With r2SCAN molecular dynamics, we obtain for the recoil ejection of O from the surface of SiO2(101) (α-cristobalite) with a surface F density of 4.9 nm⁻² (single recoil event of 11.92 eV, O knocked outward at 0° to the surface normal, starting 1.42 Å below the highest atom, 2 O-Si bonds to the substrate, 1.63 nm² supercell at 0 K) a rise of the O (at 4.61 fs) of 0.54 Å, a rise of the O (at 10.01 fs) of 1.07 Å, a rise of the O (at 17.61 fs) of 1.58 Å, a rise of the O (at 26.79 fs) of 2.02 Å, a rise of the O (at 41.49 fs) of 2.54 Å and a rise of the O (at 62.49 fs) of 3.02 Å.

With r2SCAN, we obtain for a Zn atom (bonded to 6 O; to 4 O without the defect; 2.65 Å from the defect) at interstitial H (charge -1; as a hydroxyl; nearest metals Ga at 2.3 Å, Zn at 2.3 Å, Zn at 2.4 Å, Zn at 2.6 Å and Zn at 2.7 Å) in a-Ga-Zn-O (cation ratio Ga:Zn = 1:2) (remark: not checked against measurements; a learned potential made the glass; metals trap two of the electrons, and in HSE06 such forms are almost never as stable as charge +1; includes a lasting rearrangement of the glass; without the cell's charged background, about 0.2 eV higher per unit of positive charge; with the core hole its sign may differ) an initial-state Zn 1s binding-energy shift (relative to its element's mean in the defect-free film) of -0.34 eV and an initial-state Zn 1s binding-energy shift (relative to the same atom without the defect) of -0.29 eV.

With HSE06, we obtain for a Si dangling bond (backed by two Si and one Ge, a model of the Pb1 centre) near the interface of SiO2/Si0.75Ge0.25(001) strained to Si (1.0 Å into the Si0.75Ge0.25 from interface 1, total charge +1, reaction: Si-H + H in a bond of the channel → bare Si + H2) (remark: one path at one site in one model; the H2 is bound to the site; this method missed its lab check) a reverse barrier of 0.50 eV.

With transition-state theory on rev-vdW-DF2//r2SCAN+rVV10, we obtain for (cyclopentadienyl)tris(dimethylamido)hafnium adsorbed on a full inhibitor layer of N,N-dimethylaniline (bound by PhNMe2 → C8H10N* + ½ H2; 2.0 per nm²) on clean tungsten (110) surface (A = 1.48 nm², P = 10 Pa) (remark: not checked against measurements; with estimated vibrations) a log10 of the equilibrium fractional coverage by the intact molecule, ignoring reactions (250 °C) of -8.3.

Calculations on an extra Ca atom in fluorosilicate glass (SiOF) with 7% F (mean over cells' lowest sites) with DD-PBE0 on r2SCAN geometries (remark: not checked against measurements; the glass is a bond-switching model) yield a transition level above valence band (+2/0) of 7.03 eV.

Calculations on polar orthorhombic ZrO2 (space group Pca2_1) with 3.12% of the cations replaced by Sr and 3.12% by W (cell and ions relaxed to zero stress, single Zr30SrWO64 SQS cell) with PBEsol (remark: not checked against measurements) yield a lattice constant a of 5.269 Å, a lattice constant b of 5.064 Å and a lattice constant c of 5.087 Å.

With r2SCAN+rVV10+SOC, we obtain for substitutional Ru–S vacancy complex, with Ru at the Mo site, in freestanding monolayer 2H-MoS2 (remark: such values missed their lab check) a transition level above valence band (+1/0) of 0.23 eV, a transition level below conduction band (+1/0) of 1.50 eV, a transition level relative to the vacuum level (+1/0) of -5.89 eV, a transition level above valence band (0/-1) of 1.58 eV, a transition level below conduction band (0/-1) of 0.14 eV and a transition level relative to the vacuum level (0/-1) of -4.54 eV.

With LDA, we obtain for wurtzite ZnO with 16.7% Mg on the cation sublattice ((0001) film, εxx = εyy = +3%, single SQS cell (Zn40Mg8O48)) (remark: the same calculation in r2SCAN+rVV10 missed its lab check) an optical permittivity perpendicular to c of 4.49 and an optical permittivity along c of 4.51.

Calculations on the gas-phase dissociative ionization e⁻ + OsF4 → OsF3⁺ + F + 2 e⁻ with CCSD(T)//ωB97X-D3(BJ) (remark: not checked against measurements; a ground state's spin is unsure) yield a thermochemical threshold energy at 0 K of 14.08 eV.

With rev-vdW-DF2//r2SCAN+rVV10, we obtain for the reaction HfBr* + F* + HBr(g) → HfBr2* + HF(g) at a top Hf atom (originally bonded to 6 F) on glassy HfOF2 (surface unit cell of 1.39 nm²) (remark: not checked against measurements; one site of one small amorphous model) a reaction energy of the ligand's uptake of 0.24 eV.

Calculations on a hydroxyl's O at an O vacancy holding two H (charge +2) in a-In-Zn-O (cation ratio In:Zn = 1:3) with HSE06 on r2SCAN geometries (remark: such values missed their lab check; a learned potential made the glass) yield a size of the quadrupole coupling C_Q of ¹⁷O (mean over 4 sites) of 5.23 MHz, a size of the quadrupole coupling C_Q of ¹⁷O (lowest of 4 sites) of 4.11 MHz, a size of the quadrupole coupling C_Q of ¹⁷O (highest of 4 sites) of 5.84 MHz and a scatter (1σ) of the size of the quadrupole coupling C_Q of ¹⁷O (over 4 sites) of 0.76 MHz.

Calculations on a free-standing slab model of the (110) surface of polar orthorhombic Pmn2_1 HfO2 containing 5 cation layers (indexed with a = 3.4 Å, b = 5.1 Å, c = 3.8 Å, clean slab biaxially strained by +1.5%) with r2SCAN+rVV10 (remark: not checked against measurements) yield a spacing between cation layers 1 and 2 (counted from the surface, mean of both faces) of 2.769 Å and a spacing between cation layers 2 and 3 (counted from the surface, mean of both faces) of 2.795 Å.

Calculations on the gas-phase reaction Ru(MeCp)(dmpd) + H2 → Ru(dmpd)H + MeCpH (dmpd: 2,4-dimethylpentadienyl) with transition-state theory on ωB97M(2)//PBE0-D3(BJ) (remark: not checked against measurements; the saddle lies below the separated products; oxidative addition wasn't searched) yield a log10 of the rate per molecule in s⁻¹ under 100 Pa of the co-reactant (200 °C) of -25.7, a log10 of the rate per molecule in s⁻¹ under 100 Pa of the co-reactant (300 °C) of -19.4 and a log10 of the rate per molecule in s⁻¹ under 100 Pa of the co-reactant (400 °C) of -15.0.

Calculations on a vacancy of Si in HfSiO4 (space group I41/amd) (charge 0, spin 1, about C1 symmetry, nucleus: Si with 4 O at 1.62 to 1.64 Å, 3.08 Å from the atom with the most spin) with PBEsol on HSE06 geometries (remark: a lower, rearranged state exists; the state is in doubt; the isotropic part lacks core polarization) yield an isotropic ²⁹Si hyperfine coupling a of 0.57 MHz and an axial ²⁹Si hyperfine coupling b (A∥ = a + 2b) of -0.38 MHz.

With optB88-vdW//rev-vdW-DF2, we obtain for Si-terminated PtSi(011) slab (axes b < a < c) carrying adsorbed NH2 (remark: the same calculation in rev-vdW-DF2 missed its lab check) a formation energy (against NH3(g) and H2(g)) of -1.18 eV.

Calculations on polar orthorhombic (space group No. 29) ZrO2 co-substituted with Gd (6.25% of cation sites) and Ce (3.12% of cation sites) plus compensating O-site vacancies (1.56% of O sites) (unstressed, one Zr29Gd2CeO63 SQS, +P to −P along the lowest unconstrained path located, 32 f.u. switched) with r2SCAN (remark: not checked against measurements) yield a switching barrier of 26.3 meV per formula unit.

Calculations on the aqueous cleavage of the Si-H bond of Si(SiH3)(NH2)(OH)-H (a cluster model of silicon with nitrogen) by HF (3 further explicit waters, etchant at 1 mol/L, associative path) with r2SCAN-D4/SMD//B3LYP-D4 (remark: this method missed its lab check) yield a Gibbs energy of the reactant complex relative to the separated reactants (25 °C) of 0.7 kJ/mol, a Gibbs energy of the first transition state relative to the separated reactants (Si-F forms and Si-O forms, 25 °C) of 43.6 kJ/mol, a Gibbs energy of the intermediate relative to the separated reactants (adduct, 25 °C) of 3.9 kJ/mol, a Gibbs energy of the second transition state relative to the separated reactants (Si-H breaks and 3 H transfers, 25 °C) of 36.0 kJ/mol and a Gibbs energy of the product complex relative to the separated reactants (25 °C) of -128.4 kJ/mol.

With rev-vdW-DF2, we obtain for an adlayer of atomic Cl on Al-terminated RuAl(100) (1.07 nm² cell) (remark: not checked against measurements) a mean formation energy per adsorbate (0.9 per nm², against Cl2(g)) of -2.79 eV, a mean formation energy per adsorbate (3.7 per nm², against Cl2(g)) of -2.64 eV, a mean formation energy per adsorbate (5.6 per nm², against Cl2(g)) of -2.54 eV, a mean formation energy per adsorbate (7.4 per nm², against Cl2(g)) of -2.47 eV, a mean formation energy per adsorbate (9.3 per nm², against Cl2(g)) of -2.25 eV and a mean formation energy per adsorbate (10.2 per nm², against Cl2(g)) of -2.08 eV.

With ωB97M-V/SMD//B3LYP-D4 with no outer waters, we obtain for the reaction of [Co(H2O)6]²⁺ with NO3⁻ in water to give [Co(NO3)(H2O)5]⁺ and H2O (ligand, in any protonation state: nitrate) (remark: this method missed its lab check; the method's mean absolute error on like measurements is 8.1 log units) a log10 of the binding constant at 25 °C of 1.9 and a standard Gibbs energy of reaction at 25 °C of -11.0 kJ/mol.

With transition-state theory on rev-vdW-DF2//r2SCAN+rVV10, we obtain for the reaction O-H* + RuO4 → O-RuO3(OH)* on amorphous Ta2O5 with 4.7 OH per nm² (1.27 nm² cell, gas at 10 Pa) (remark: this method missed its lab check on sticking probabilities; a lower path may exist; one patch of a glass that a learned potential made; the product can fall back, so it assumes a further step that takes 1 s; the slab has a lower form) a log10 of the net rate per site in s⁻¹, ignoring competing reactions (150 °C) of -20.4, a log10 of the net rate per site in s⁻¹, ignoring competing reactions (250 °C) of -19.1, a log10 of the net rate per site in s⁻¹, ignoring competing reactions (350 °C) of -18.1 and a log10 of the net rate per site in s⁻¹, ignoring competing reactions (450 °C) of -17.5.

With ωB97M(2)//PBE0-D3(BJ), we obtain for the gas-phase reaction V(OEt)4 → VH(OEt)3 + MeCHO (remark: not checked against measurements) a reaction enthalpy at 298 K of 199.1 kJ/mol.

Calculations on polar orthorhombic Hf0.5Zr0.5O2 (space group Pca2_1) with 6.25% of the cations replaced by Ge and 6.25% by Ti (no applied stress, random alloy modelled by one Hf14Zr14Ge2Ti2O64 SQS, single-domain, axis convention: 1 the longest axis, 3 parallel to P on the fluorite-referenced branch) with PBEsol (remark: not checked against measurements; functionals disagree widely) yield a piezoelectric constant e33 of -1.98 C/m².

Calculations on monoclinic (P21/c) Hf0.5Zr0.5O2 with Ce on 6.25% of the cation sites (clamped to the polar phase's (001) plane at -2% biaxial strain, in its own lowest orientation, one quasi-random Hf15Zr15Ce2O64 cell) with r2SCAN+rVV10 yield a density of 8.134 g/cm³ and an effective polar phonon frequency of 357 cm-1.

With CCSD(T)//ωB97X-D3(BJ), we obtain for the gas-phase dissociation BH(NH2) → BH + NH2 (remark: not checked against measurements) a bond dissociation energy at 0 K of 4.89 eV.